Compound & System & Theory & Remark & Activation barrier (from the adsorbed state) [eV] & Transition-state energy (relative to the separated reactants) [eV] \\
\hline
methylated a-SiO2 (SiOCH model) with 2.8 Si-CH3 and 1.4 OH per nm² & reaction O-H* + Mo(NtBu)2(NMe2)2 → O-Mo(NtBu)(NHtBu)(NMe2)2* (Mo(NtBu)2(NMe2)2 = bis(tert-butylimido)bis(dimethylamido)molybdenum), 1.45 nm² surface unit cell & ωB97M-V//r2SCAN+rVV10 & r2SCAN+rVV10 missed its lab check on barriers; one patch of a glass that a learned potential made; the slab may have a lower form & 0.49 & -0.62 \\
Si(100)-(2×1), with one NH2 and one H on each dimer, and every NH2 on the same side of the row & reaction NH2* + BuSH → SBu* + NH3 (BuSH = butanethiol), 1.18 nm² cell & r2SCAN+rVV10 & this method missed its lab check on barriers & 0.51 & -0.03 \\